Simulation summary

According to DFT (PBEsol), AlZnTi6 (space group Pm-3, #200) has a computed band gap of 0.0 eV. At the r2SCAN meta-GGA level, Mn3Sb2 (space group R-3m, #166) shows a computed band gap of 0.0 eV.